{"formula": "Zr₂TiSi₂", "sg": "P4/mbm, no. 127", "case": "(100) surface, 3.4 Å film", "xc": "DFT (r2SCAN)", "average DOS within approximately ±0.2 eV of the Fermi level [states/eV per atom]": 1.101}
{"formula": "Ti₅Ge", "sg": "Cmmm, no. 65", "xc": "LDA+SOC", "average DOS within approximately ±0.2 eV of the Fermi level [states/eV per atom]": 1.149}
{"formula": "Y2RhAl4Ge2", "sg": "I4/mmm", "case": "(101) surface, 8.1 Å film", "xc": "r2SCAN+rVV10", "average DOS within approximately ±0.2 eV of the Fermi level [states/eV per atom]": 0.566}
{"formula": "Rh₂In₃", "sg": "P3̄m1, no. 164", "case": "(0001) surface, 10.9 Å film", "xc": "HSEsol", "average DOS within approximately ±0.2 eV of the Fermi level [states/eV per atom]": 0.452}
{"formula": "BaIrPdIn₂", "sg": "P4/nmm, no. 129", "xc": "DFT (r2SCAN)", "average DOS within approximately ±0.2 eV of the Fermi level [states/eV per atom]": 0.525}
{"formula": "Sc₃Hf₂ZrN₆", "sg": "C2/m, no. 12", "case": "(010) surface, 4.8 Å film", "xc": "r2SCAN+SOC", "average DOS within approximately ±0.2 eV of the Fermi level [states/eV per atom]": 0.510}
{"formula": "L12 Pt3Ag", "sg": "Pm-3m", "case": "(311) surface, 7.1 Å film", "xc": "optB88-vdW", "remark": "doubtful", "average DOS within approximately ±0.2 eV of the Fermi level [states/eV per atom]": 1.189}
{"formula": "Y2IrSi2", "sg": "P4/mbm", "case": "(100) surface, 9.7 Å film", "xc": "optB88-vdW", "average DOS within approximately ±0.2 eV of the Fermi level [states/eV per atom]": 0.675}
{"formula": "Pd₂AuCuSn₄", "case": "(101̄0)-oriented film, about 11 Å thick, with Sb for the outermost Sn", "xc": "HISS+SOC", "average DOS within approximately ±0.2 eV of the Fermi level [states/eV per atom]": 0.374}
{"formula": "Ru₄Ir₄Ni", "sg": "I4/mmm, no. 139", "xc": "optB88-vdW", "average DOS within approximately ±0.2 eV of the Fermi level [states/eV per atom]": 0.886}
{"formula": "BaSrRu₂O₆", "sg": "I4̄2m, no. 121", "case": "(100) surface, 8.3 Å film", "xc": "DFT (PBEsol)", "average DOS within approximately ±0.2 eV of the Fermi level [states/eV per atom]": 0.620, "spin polarization near the Fermi level [%]": -7.02, "maximum local spin moment [Bohr magnetons]": 0.918}
{"formula": "BaRhGe₃", "sg": "I4mm, no. 107", "case": "(100) surface, 11.3 Å film", "xc": "mBEEF", "average DOS within approximately ±0.2 eV of the Fermi level [states/eV per atom]": 0.488}
{"formula": "TiFe₂Rh", "case": "(110)-oriented film, about 8 Å thick, with Mn for the outermost Fe", "xc": "BLYP", "remark": "doubtful", "average DOS within approximately ±0.2 eV of the Fermi level [states/eV per atom]": 0.925, "spin polarization near the Fermi level [%]": -32.00, "maximum local spin moment [Bohr magnetons]": 3.269}
{"formula": "TaW3", "sg": "Immm", "case": "(010) surface, 6.7 Å film", "xc": "optB86b-vdW", "remark": "doubtful", "average DOS within approximately ±0.2 eV of the Fermi level [states/eV per atom]": 0.935}
{"formula": "Ca₃Mg₄La", "sg": "P4/mmm, no. 123", "case": "(110) surface, 5.5 Å film", "xc": "DFT (r2SCAN)", "remark": "doubtful", "average DOS within approximately ±0.2 eV of the Fermi level [states/eV per atom]": 0.830}
{"formula": "WNi₂", "sg": "Immm, no. 71", "case": "(110) surface, 10.6 Å film", "xc": "HISS", "average DOS within approximately ±0.2 eV of the Fermi level [states/eV per atom]": 0.420}
{"formula": "PdNi4", "sg": "C2/m", "case": "(100) surface, 10.8 Å film", "xc": "PBEsol+SOC", "average DOS within approximately ±0.2 eV of the Fermi level [states/eV per atom]": 1.697, "maximum local spin moment [Bohr magnetons]": 0.757, "maximum absolute site-resolved orbital moment m_orb [Bohr magnetons]": 0.093}
{"formula": "Y₂Nb₂C₃", "sg": "C2/m, no. 12", "case": "(001) surface, 10.9 Å film", "xc": "hybrid DFT (HSE06)", "average DOS within approximately ±0.2 eV of the Fermi level [states/eV per atom]": 0.259}
{"formula": "Sr₄Mg₃", "sg": "I4/mmm, no. 139", "xc": "vdW-DF3-opt2", "average DOS within approximately ±0.2 eV of the Fermi level [states/eV per atom]": 0.903}
{"formula": "La₃Pt₂NiZnSn₂", "sg": "Amm2, no. 38", "xc": "DFT (PBEsol)", "average DOS within approximately ±0.2 eV of the Fermi level [states/eV per atom]": 0.618, "G_VRH [GPa]": 38.97, "polycrystalline Young's modulus (Hill) [GPa]": 103.0, "Poisson's ratio from the Hill-averaged bulk and shear moduli": 0.322, "vL (polycrystal) [km/s]": 3.874, "vt (polycrystal) [km/s]": 1.987}
{"formula": "Zr₅TiC₆", "sg": "C2/m, no. 12", "case": "(100) surface, 13.8 Å film", "xc": "HISS", "average DOS within approximately ±0.2 eV of the Fermi level [states/eV per atom]": 0.087}
{"formula": "SrPtZn", "sg": "P-6m2", "xc": "HSE12s+SOC", "average DOS within approximately ±0.2 eV of the Fermi level [states/eV per atom]": 0.341, "average vF [10⁵ m/s]": 7.774}
{"formula": "Ca3PtAl3Sn2", "sg": "P-62m", "xc": "DFT (PBEsol)", "average DOS within approximately ±0.2 eV of the Fermi level [states/eV per atom]": 0.366, "G_VRH [GPa]": 42.51, "polycrystalline Young's modulus (Hill) [GPa]": 105.0, "single-crystal elastic constant C11 [GPa]": 105.0, "single-crystal elastic constant C12 [GPa]": 37.86, "single-crystal elastic constant C13 [GPa]": 48.18}
{"formula": "BaZn₂Sb₂", "case": "(100)-oriented film, about 13 Å thick (on the ordered crystal's own axes)", "xc": "SOGGA", "average DOS within approximately ±0.2 eV of the Fermi level [states/eV per atom]": 0.379}